According to r2SCAN meta-GGA, substitutional As on the Ge site (As_Ge) (site 1 of 4) in SnGe4Si7 (space group #1) (1-in-8 replacement) (remark: doubtful) has a substitution energy of 0.18 eV.